First-principles data

## AgCdGaTe3 in #1
HSE06 results
theoretical band gap: 0.7 eV